Computed values

## bare InAs(110) surface, reaction InCH3(g) → InCH3* (adsorption of a growth species), surface cell area 1.57 nm²
RPBE//r2SCAN+rVV10 results
remark: not checked against measurements
ΔE_ads (negative when energetically favorable): -1.00 eV

## B/Ni(100) (ferromagnetic), 1.8 × 10¹⁴ B atoms/cm², lowest-energy position
RPBE on rescaled rev-vdW-DF2 geometries results
remark: the same calculation in rev-vdW-DF2 missed its lab check on pure metals
boron adsorption energy ΔE_ads referenced to BH3(g) − 3/2 H2(g) (negative values are exothermic): -1.49 eV

## one H2O molecule on free-standing graphene with a six-atom pore (one ring)
rev-vdW-DF2 on r2SCAN+rVV10 geometries results
remark: r2SCAN+rVV10 missed its lab check on the few such cases measured; the molecule can also react with the sheet
adsorption energy at the physisorption minimum (negative for binding): -0.257 eV

## atomic Cl on the Mo/Si-terminated tetragonal MoSi2(110) surface, 1.9 × 10¹⁴ Cl atoms/cm², lowest-energy position
BEEF-vdW on rescaled rev-vdW-DF2 geometries results
remark: the same calculation in rev-vdW-DF2 missed its lab check on pure metals
E_ads of Cl vs. HCl(g) − ½ H2(g), negative if exothermic: -1.32 eV

## GaN(000-1) surface with hydrogen adatoms, reaction AlCH3(g) → AlCH3* (adsorption of a growth species), three out of four top-layer atoms carry H, 1.05 nm² simulation cell
rev-vdW-DF2//r2SCAN+rVV10 results
remark: not checked against measurements
ΔE_ads (negative when energetically favorable): -1.55 eV

## clean AlAs(001) with a c(4×4)β surface reconstruction, reaction GaCl(g) → GaCl* (adsorption of a growth species), 1.28 nm² surface cell
HSE06-D3(BJ)//r2SCAN+rVV10 results
remark: not checked against measurements; a bond of the slab itself opens
ΔE_ads, negative for binding: -1.31 eV

## one He atom on free-standing pristine monolayer 1H-MoSe2
rev-vdW-DF2 on r2SCAN+rVV10 geometries results
remark: r2SCAN+rVV10 missed its lab check on the few such cases measured
adsorption energy at the physisorption minimum (negative for binding): -0.012 eV
potential energy at the intrapore minimum (free-gas limit taken as zero): 4.47 eV

## one Ne atom on free-standing monolayer 1H-MoS2 with a hole of one ring (three Mo and three S columns)
r2SCAN+rVV10 results
remark: r2SCAN+rVV10 missed its lab check on the few such cases measured; the empty sheet may be in a higher spin state
adsorption energy at the physisorption minimum (negative for binding): -0.124 eV

## single Ne atom on free-standing single-layer 1H-MoSe2 with a monovacancy in the upper Se plane
rev-vdW-DF2 on r2SCAN+rVV10 geometries results
remark: r2SCAN+rVV10 missed its lab check on the few such cases measured
E_ads,phys (upper side, < 0 if bound): -0.053 eV

## atomic sulfur on Rh(110), 1.6 × 10¹⁴ S atoms/cm², lowest-energy position
BEEF-vdW on rescaled rev-vdW-DF2 geometries results
remark: the same calculation in rev-vdW-DF2 missed its lab check on pure metals
adsorption energy of S relative to H2S(g) − H2(g) (negative = exothermic): -2.10 eV

## one Ne atom on free-standing pristine monolayer 1H-MoTe2
HSE06-D3(BJ) on r2SCAN+rVV10 geometries results
remark: r2SCAN+rVV10 missed its lab check on the few such cases measured
adsorption energy at the physisorption minimum (negative for binding): -0.037 eV
potential energy at the intrapore minimum (free-gas limit taken as zero): 5.23 eV

## (2×2) reconstruction of clean InP(111)A, reaction As2(g) → As2* (adsorption of a growth species), surface cell area 1.80 nm²
ωB97M-V//r2SCAN+rVV10 results
remark: not checked against measurements
ΔE_ads (negative when energetically favorable): -1.04 eV

## C* on Al/Ru-terminated RuAl(110), 1.3 × 10¹⁴ C atoms/cm², lowest-energy position
RPBE on rescaled rev-vdW-DF2 geometries results
remark: the same calculation in rev-vdW-DF2 missed its lab check on pure metals
C adsorption energy relative to gas-phase CH4 − 2 H2 (negative = exothermic): 1.51 eV

## one He atom on free-standing monolayer h-BN with a 13-atom hole (the three rings about one B) whose 9 rim atoms each carry one H
rev-vdW-DF2 on r2SCAN+rVV10 geometries results
remark: r2SCAN+rVV10 missed its lab check on the few such cases measured
adsorption energy at the physisorption minimum (negative for binding): -0.028 eV

## atomic S on the Ti(0001) surface, 1.9 S atoms/nm², most stable site
BEEF-vdW on rescaled rev-vdW-DF2 geometries results
remark: the same calculation in rev-vdW-DF2 missed its lab check on pure metals; magnetic, but relaxed without spin
adsorption energy of S relative to H2S(g) − H2(g) (negative = exothermic): -3.32 eV

## F/ScSi(010) (Sc-terminated surface), cell axes with c < a < b, F density 1.7 nm⁻², most stable configuration
r2SCAN+rVV10 on rescaled rev-vdW-DF2 geometries results
remark: the same calculation in rev-vdW-DF2 missed its lab check on pure metals
E_ads of F vs. HF(g) − ½ H2(g), negative if exothermic: -2.45 eV

## one CO2 molecule on free-standing monolayer h-BN with a triangular 16-atom hole (ten B and six N) whose 12 rim atoms are replaced by O, side-asymmetric relaxed defect, upper side defined by convention
HSE06-D3(BJ) on r2SCAN+rVV10 geometries results
remark: r2SCAN+rVV10 missed its lab check on the few such cases measured
adsorption energy (in its physisorption well on the way in from above, negative if bound): -0.243 eV

## adsorbate-free GaAs(001) with the c(4×4)α structure, reaction Sb2(g) → Sb2* (adsorption of a growth species), surface cell area 1.28 nm²
RPBE//r2SCAN+rVV10 results
remark: not checked against measurements
ΔE_ads (negative when energetically favorable): -1.06 eV

## atomic hydrogen on Ru(10-11), 1.5 × 10¹⁴ H atoms/cm², lowest-energy position
rev-vdW-DF2 results
remark: this method missed its lab check on pure metals
ΔE_H = E(H*) − E(*) − ½ E(H2, gas): -0.62 eV

## B/PtSi(011) (Si-terminated surface), a, b, c labelled so that b < a < c, 1.3 B atoms per square nanometre, lowest-energy site
RPBE on rescaled rev-vdW-DF2 geometries results
remark: the same calculation in rev-vdW-DF2 missed its lab check on pure metals; metastable, as a structure with a displaced host atom lies lower
boron adsorption energy ΔE_ads referenced to BH3(g) − 3/2 H2(g) (negative values are exothermic): 0.54 eV

## one Ne atom on free-standing graphene with a divacancy whose 4 rim atoms each carry one H
RPBE-D3(0) on r2SCAN+rVV10 geometries results
remark: r2SCAN+rVV10 missed its lab check on the few such cases measured
adsorption energy at the physisorption minimum (negative for binding): -0.046 eV

## bare InN(11-20) surface, reaction GaH(g) → GaH* (adsorption of a growth species), surface cell area 1.40 nm²
ωB97M-V//r2SCAN+rVV10 results
remark: not checked against measurements
ΔE_ads (negative when energetically favorable): -2.63 eV

## atomic phosphorus on Pd(100), 1.6 × 10¹⁴ P atoms/cm², lowest-energy position
r2SCAN+rVV10 on rescaled rev-vdW-DF2 geometries results
remark: the same calculation in rev-vdW-DF2 missed its lab check on pure metals
phosphorus adsorption energy ΔE_ads referenced to PH3(g) − 3/2 H2(g) (negative values are exothermic): -3.08 eV